DFT results

compound; case; method; remark; isotropic ¹¹⁵In hyperfine coupling [MHz]; principal ¹¹⁵In hyperfine value (smallest in size) [MHz]; principal ¹¹⁵In hyperfine value (middle in size) [MHz]; principal ¹¹⁵In hyperfine value (largest in size) [MHz]
non-crystalline InGaZnO4 formed by cooling at 270 kelvin per picosecond; "In atom (neighbours O at 2.14, 2.15, 2.25 and 2.43 Å; nearest metal Zn at 2.86 Å; 3.22 Å from the defect) with the most spin in its sphere at an O vacancy holding one H (charge 0; as H on metal; the missing O was bonded to 2 In and 2 Zn; nearest metals Zn at 1.7 Å, Zn at 1.8 Å, Ga at 2.7 Å, In at 2.7 Å and Ga at 3.3 Å)"; r²SCAN; "not checked against measurements; a learned potential made the glass; it may ionize in a larger cell; this method's Ga and In couplings were 30 to 70% too small in two measured radicals; the isotropic part lacks core polarization; this form is never the stable one in HSE06"; 6646; 6590; 6600; 6747